First-principles data

DFT (r2SCAN) run on Ce-Fe-Ir compound Ce2FeIr3 (space group R-3m, No. 166) finished: highest magnetic moment on any atom = 2.95 μB, μ_0M_s = 0.22 T, abs(P(E_F)) = 12 %
the study of adsorption in HSE06 (starting from r2SCAN's structures) run on Sr-Rh-Al compound SrRh2Al3 (space group P6/mmm, No. 191), (20-21) surface finished: hybrid-DFT (HSE06) adsorption energy for *H = -0.55 eV, hybrid-DFT (HSE06) adsorption energy for *S = -2.575 eV, HSE06 adsorption energy of H relative to that of S = 2.03 eV
HSE06 with spin-orbit coupling run on Cd2OS (space group I-42d) finished: E_g,dir − E_g (HSE06+SOC) = 0.00 eV, HSE06 band gap reduction due to spin-orbit coupling = 0.00 eV
DFT (r2SCAN) run on hafnium titanium nitride HfTi2N4 (space group Cmcm, No. 63), dilute limit of Sr doping finished: E_sol(Sr_Hf) = 1.29 eV, ΔH_sol(Sr on Hf site) at saturation = 3.86 eV, ΔV per Sr-for-Hf substitution = 8.9 Å^3
hybrid DFT (HSE06) run on ordered Ga0.125Al0.875N (space group Cm, No. 8) finished: HSE06 conduction-band complexity factor = 1, effective mass m* of electrons along the axis of smallest mass from the HSE06 hybrid functional = 0.30 m₀, HSE06 electron effective mass along the heaviest direction = 0.31 m₀, min[E_CB2(k) − E_CB1(k)] for k near the CBM (HSE06) = 0.91 eV, assured HSE06 conduction-band complexity factor = 1, assured DOS mass m_d* for electrons from HSE06 = 0.30 m₀
r2SCAN+rVV10 run on aluminum zirconium nitride AlZr3N4 (space group Pm-3m, No. 221), (100) surface finished: surface formation energy = 1.55 J/m2
DFT (r2SCAN) run on cerium titanium germanide CeTiGe (space group P4/nmm, No. 129) finished: net magnetic moment μ = 0.85 μ_B/atom
r2SCAN0 run on calcium magnesium zirconium oxide Ca23MgZr4O32 (space group Cmmm, No. 65) finished: computed bandgap energy = 6.91 eV
hybrid DFT (HSE06) run on indium tantalum oxide InTaO3 (space group C2/m, No. 12) finished: computed direct band gap = 2.49 eV, computed band gap with SOC = 2.41 eV
r2SCAN0 run on monticellite (CaMgSiO4) (space group Pnma) finished: computed direct band gap = 7.75 eV, ρ_calc = 3.10 g cm⁻³, decomposition energy ΔE_d (compound minus competing phases) = -15 meV per atom; vs lab value: density = 3.046 g/cm³ (monticellite, 298 K)
hybrid DFT (HSE06) run on Na6MgO4 (space group P63mc) finished: computed bandgap energy = 3.75 eV
DFT (r2SCAN) run on iron cobalt germanide Fe6CoGe (space group R3m, No. 160) finished: compression modulus = 168 GPa
hybrid DFT (HSE06) run on SiTeS (space group P2_1/c, No. 14) finished: net magnetic moment μ = 0.00 μ_B/atom
hybrid DFT (HSE06) run on Cu2CdSiTe2S2 (space group C2) finished: hole Fermi surface complexity factor (HSE06) = 1.3, smallest eigenvalue of the HSE06 hole effective mass tensor = 0.22 m₀, maximum effective mass of holes over all directions with the HSE06 hybrid functional = 1.67 m₀, minimum same-k energy spacing between the topmost valence band and the next near the valence band maximum in HSE06 = 0.15 eV, assured N_v*K* for holes (HSE06) = 1.3, assured HSE06 hole DOS effective mass = 0.48 m₀
DFT (PBEsol) run on Al35SiAs36 (space group P-3m1) finished: ρ_calc = 4.71 g cm⁻³, decomposition energy ΔE_d (compound minus competing phases) = 174 meV per atom, DOS at E_F = 0.18 per eV per atom
hybrid DFT (HSE06) run on lead-tin yellow type I (space group P4_2/mbc, No. 135) finished: computed bandgap energy = 3.24 eV
r2SCAN+U run on Nb8SnCo8Sr15O48(001) surface (space group C2, No. 5), no spin finished: surface formation energy = 1.36 J/m2
r2SCAN+rVV10 run on thorium telluride Th7Te12 (space group P-6, No. 174) finished: compression modulus = 75 GPa
DFT (r2SCAN) run on Zr-Cu-Cd compound ZrCu8Cd3 (space group R3m, No. 160) finished: ρ_calc = 9.06 g cm⁻³, decomposition energy ΔE_d (compound minus competing phases) = 7 meV per atom, E_coh = 3.42 eV per atom, DOS at E_F = 0.45 per eV per atom
DFT (r2SCAN) run on zirconium copper oxide Zr4Cu2O (space group Fd-3m, No. 227) finished: ρ_calc = 7.31 g cm⁻³, decomposition energy ΔE_d (compound minus competing phases) = -26 meV per atom, E_coh = 5.75 eV per atom, DOS at E_F = 0.57 per eV per atom
HSE06, as a correction to r2SCAN+rVV10 run on TeSe2O6(001) surface (space group P2_1/c, No. 14) (remark: the crystal distorts in a learned potential) finished: ionization potential from the HSE06 hybrid functional = 6.33 eV, EA (HSE06, most stable surface) = 3.58 eV
r2SCAN+U run on magnesium vanadium oxide Mg8V5O16 (space group P1, No. 1), (112) surface finished: ΔE_ads(CO) at a metal/metalloid cation site = -0.75 eV
the study of doping limits (r2SCAN+rVV10, against HSE06's band edges) run on rubidium zirconium telluride Rb4ZrTe4 (space group P4_2/nmc, No. 137) finished: n-type dopability limit below the conduction-band minimum (CBM) = 0.051 eV
r2SCAN+rVV10 run on Ba-Zn-Ga compound BaZnGa (space group P-6m2, No. 187) (remark: the magnetic order is undecided) finished: highest magnetic moment on any atom = 0.05 μB, μ_0M_s = 0.03 T, abs(P(E_F)) = 44 %
r2SCAN+rVV10 run on AgBiOTe (space group P4/nmm) finished: surface energy γ of the (001) face with its energetically favored termination = 0.52 J/m2, WF of the (001) termination with the lowest surface energy = 5.31 eV
DFT (r2SCAN) run on Mn5Si3-type Y5Si3 finished: area fraction of {0001} facets in the Wulff shape = 0.8 %
DFT (r2SCAN) run on NbPdB (space group Cmcm), (010) surface finished: energy of hydrogen adsorption with the regularized-restored SCAN (r²SCAN) functional = -0.501 eV
r2SCAN+U, scaled to measurement run on ordered Sr0.2Ca0.8O (space group C2/m, No. 12) finished: Mn²⁺ emission energy (r2SCAN+U) = 2.00 eV
DFT (r2SCAN) run on InMo3S3 (space group P63/m) finished: formation energy from the elements = -0.61 eV per atom
r2SCAN+rVV10 run on CdCu2GeTe3Se (space group Cm, No. 8) finished: formation energy from the elements = -0.24 eV per atom
DFT (r2SCAN) run on Ra2PbAs2O8 (space group R-3m, No. 166) finished: compression modulus = 75 GPa
DFT (r2SCAN) run on monoclinic nickel diphosphide finished: shear modulus = 76 GPa, Young modulus = 189 GPa